alpha-Si₃N₄, Ta interstitial defect (Taᵢ) | r²SCAN with HSE06 band edges (remark: a lower state may be missing; the carriers may be the host's own; a charge may not be stable) | minimum stable charge q_min -3 e